Calculations on RuCp2 adsorbed on bare α-quartz SiO2(0001), closed by siloxane bridges (coverage 0.70 per nm², intact) with r²SCAN+rVV10 yield a surface preparation energy (distortion to the adsorption geometry) of 0.00 eV, an adsorbate contribution to the deformation energy of 0.01 eV, an E_int between the deformed adsorbate and surface of -0.46 eV and an Ec^nl contribution to E_ads of -0.35 eV.
With r²SCAN+rVV10, we obtain for HfI₄ on fluorinated α-Al₂O₃(0001), bridging F density 15.3 × 10¹⁴ cm⁻² (coverage 0.73 per nm², intact) a surface preparation energy (distortion to the adsorption geometry) of 0.00 eV, an adsorbate contribution to the deformation energy of 0.00 eV, an E_int between the deformed adsorbate and surface of -0.46 eV, an Ec^nl contribution to E_ads of -0.40 eV, a change in zero-point energy upon adsorption of 0.01 eV and a highest harmonic ν̃ of the adsorbate of 218 cm⁻¹.